A 2D form of PtV2Te6 was studied in GGA-PBEsol, where its work function equals 4.87 eV.